DFT results

Nb2VRe (space group P2/m) (+2% axial strain along [010] at fixed cross-section) was studied in PET-OMat-S (machine-learned potential) (remark: without LO-TO splitting), where its highest phonon wavenumber at q = 0 (without LO–TO splitting) equals 273 cm-1.